formula  symmetry  functional  remark  energy relative to the composition-weighted average of BaIrO3 and SrIrO3 in their P63mc forms [meV/atom]
Ir2SrBaO6  P3m1  rVV10  doubtful: the cell and its end members may not have kept one structure  6.283